crystal, symmetry, case, functional, remark, result
NiZrF6, R-3m, on the lattice of PdZrF6, r2SCAN meta-GGA, doubtful: it relaxed to a cell whose proportions differ from the given one's by over 8%, lowest zone-centre optic mode frequency (negative when imaginary) -87.78 cm-1
Pb4AsSbBr2, P2/m, -, DFT (PBEsol), -, lowest zone-centre optic mode frequency (negative when imaginary) 24.85 cm-1
3R β-CuCNS, R3m, -, r2SCAN meta-GGA, -, lowest zone-centre optic mode frequency (negative when imaginary) 113.0 cm-1
Ga2SeTe2, No. 44, external pressure of 8 GPa, r2SCAN meta-GGA, -, "lowest zone-centre optic mode frequency (negative when imaginary) 55.09 cm-1; mean κ_lat (T = 300 K) 4.894 W m⁻¹ K⁻¹; mean phonon thermal conductivity κph at 300 K, excluding phonon-isotope scattering 4.995 W m⁻¹ K⁻¹"
CdBeZn2S4, No. 156, -, r2SCAN meta-GGA, -, lowest zone-centre optic mode frequency (negative when imaginary) 43.85 cm-1; direction-averaged optical dielectric constant 5.325; long-wavelength refractive index n∞ averaged over polarisation directions 2.308; refractive index difference ne − no 0.080
NiAs-type AuSn, -, -2.4% isotropic strain within the (0001) plane, PET-OMat-S (machine-learned potential), -, lowest zone-centre optic mode frequency (negative when imaginary) 52.09 cm-1
RbHg4P2Bi, No. 166, -, r2SCAN meta-GGA, -, lowest zone-centre optic mode frequency (negative when imaginary) 19.76 cm-1
SnSb2S2Te2, No. 160, "+2.4% [1-100] uniaxial strain, lateral dimensions fixed", rVV10, -, lowest zone-centre optic mode frequency (negative when imaginary) 24.81 cm-1